First-principles data

At the PBEsol on r²SCAN+rVV10 geometries level, a free-standing (001) slab of monoclinic (P21/c) HfO2 with 6 cation layers (1×2 cell, bare) (remark: not checked against measurements) shows a surface energy (mean of both faces) of 1.59 J/m2, an energy relative to the bulk monoclinic (P21/c) phase of 436.7 meV per cation and a magnitude of the difference between its faces' vacuum levels of 0.00 eV.
According to r²SCAN+rVV10, a free-standing (001) slab of monoclinic (P21/c) ZrO2 with 6 cation layers (with 1 HF taken up on each face per 27 Å² cell) (remark: not checked against measurements) has a surface energy (mean of both faces, relative to the crystal and free HF at 0 K) of 0.27 J/m2, an energy relative to the bulk monoclinic (P21/c) phase and free HF at 0 K of 74.1 meV per cation and an energy change from the bare film (per HF taken up, negative if favorable) of -2.614 eV.
At the LDA on r²SCAN+rVV10 geometries level, a free-standing (111) slab of monoclinic (P21/c) Hf0.5Zr0.5O2 with 5 cation layers (Hf and Zr in alternate planes, with 6 H2O taken up on each face per 49 Å² cell) (remark: the same calculation in r2SCAN+rVV10 missed its lab check) shows a surface energy (mean of both faces, relative to the crystal and free H2O at 0 K) of -1.26 J/m2 and an energy change from the bare film (per H2O taken up, negative if favorable) of -1.447 eV.